Computed values

| Crystal | System | Functional | Remark | (0/-1) charge transition level above the VBM of amorphous La2O3 [eV] | E_CBM(a-La2O3) − ε(0/-1) [eV] | (0/-1) charge transition level above the VBM of amorphous SiO2 [eV] | E_CBM(a-SiO2) − ε(0/-1) [eV] |
|---|---|---|---|---|---|---|---|
| H interstitial near the amorphous La2O3/amorphous SiO2 interface | inside the amorphous La2O3 film, 5.5 Å off interface 1, +2 state bonded to 1 lanthanum and 1 oxygen, -1 state bonded to 4 lanthanum | HSE06 | one site in one model; a metastable level; the H stays a proton, with its electrons on the stack's own atoms; not converged with the cell's size; its depth differs with its charge; this method missed its lab check | 2.15 | 2.57 | 4.30 | 3.17 |